First-principles data

According to DFT-PBEsol, LaV2O6 (#12) has a largest atomic spin magnetic moment of 0.495 Bohr magnetons.

At the AM05 level, HfFe2O (#65) (spins 120° spiral) shows a largest atomic spin magnetic moment of 2.443 Bohr magnetons and an energy relative to the FM-initialized state of 13.95 meV per Fe atom.